First-principles data

HSE run on Cl6Li3Sc (P6_3/mcm) finished: computed band gap = 4.77 eV
r²SCAN run on AlO6Y3 (Cmc2_1) finished: computed band gap = 5.11 eV
HSE06+D3 run on GeSi7C8 (P63mc) finished: computed band gap = 3.09 eV
GGA-PBEsol run on La2SnSb2Te3 (P4/nmm) finished: computed band gap = 0.00 eV
r²SCAN run on N2WZn (P6_3/mmc) finished: computed band gap = 0.76 eV
r²SCAN run on Be3CoZn2 (R-3m) finished: computed band gap = 0.00 eV
r²SCAN run on AlBMgO4 (Pc) finished: computed band gap = 5.44 eV
r²SCAN run on Sr12GeAs3N4 (P21/m) finished: computed band gap = 0.00 eV